First-principles data

[PBE+U] hexagonal AsCV2 in P6_3/mmc: volume = 13 Å³/atom